Calculated properties

MS-PBEl predicts that Mo12RhPb3 [Fm-3] (remark: doubtful: it includes the strain energy of another functional's geometry) has a ΔE<sub>mix</sub> vs. Pm-3n Mo<sub>3</sub>Rh and Pm-3n Mo<sub>3</sub>Pb of -1.913 meV atom⁻¹. HSE06+D3 predicts that HfPtS3Se [Pm] has a volume per atom of 22 A^3/atom.